Simulation summary

Crystal	Space group	Functional	Result	measured
CsClO4	P-43m	HSE06 hybrid DFT	computed smallest direct gap 7.28 eV; crystallographic density Dx 2.85 g cm⁻³; energy relative to competing phases 98 meV/atom	CsClO4 (H0_2, Pnma): density = 3.327 g/cm³
RbInTe2	I4/mcm	DFT (PBE)	computed smallest direct gap 1.34 eV	-